DFT results

When a surface Ti atom (bonded to H and 8 Si, and to As of the adsorbate; level with the adsorbate-free surface's top heavy atom) beside reacted AsH3 (split into AsH2 (on Si and Ti) and H (on Si and Ti)) on bare TiSi2 (001) substrate (C54 phase) (at a coverage of 0.64/nm²) is calculated with r2SCAN+rVV10 (remark: the thin slab distorts; the surface is metastable, as it has a lower form; other products may be lower), the Ti–H bond length is 1.96 angstrom, the length of the shortest titanium–silicon bond is 2.59 angstrom, the maximum bond distance r_max(Ti–Si) is 3.01 angstrom and the Ti(surface)-As(adsorbate) bond distance is 2.66 angstrom.
When a Ti atom (in C8H23N4Ti; bonded to H and 4 N) of reacted Ti(NMe2)4 (split into C8H23N4Ti (on W) and H (on W)) on pristine tungsten (110) substrate (at a coverage of 0.88/nm²) is calculated with r2SCAN+rVV10 (remark: other products may be lower), the Ti–H bond length is 1.88 angstrom, the length of the shortest titanium–nitrogen bond is 1.95 angstrom, the maximum bond distance r_max(Ti–N) is 2.05 angstrom and the Δz above the uppermost heavy atom of the adsorbate-free surface is 2.7 angstrom.